DFT-PBE run on ordered Ga₀.₅In₀.₅Sb (C2/m, No. 12) finished: mean distance from the In site to its 8 nearest neighbours = 3.219 Å
DFT-r2SCAN run on wolframite-type indium tantalate finished: mean distance from the In site to its 8 nearest neighbours = 2.443 Å